formula & space group & method & effective mass of electrons [m0] \\
\hline
BaLa2MnS5 & I4/mcm & r2SCAN meta-GGA & 0.61 \\
Ag$_{2}$NiF$_{4}$ & Pbam, #55 & r2SCAN+U & 0.53 \\
SrPb$_{2}$CrF$_{8}$ & P-1, #2 & r2SCAN+U & 0.84 \\
PbZrGeO$_{5}$ & C2/c, #15 & r2SCAN meta-GGA & 1.10 \\
La$_{3}$PtGa$_{5}$O$_{14}$ & P321, #150 & r2SCAN meta-GGA & 5.40 \\
CsKWS$_{4}$ & P2$_{1}$/m, #11 & r2SCAN+rVV10 & 2.00 \\
CsNa$_{2}$SbBr$_{6}$ & R3, #146 & r2SCAN+rVV10 & 11.00 \\
RaPb(SO$_{4}$)$_{2}$ & Pmc2$_{1}$, #26 & r2SCAN meta-GGA & 1.00 \\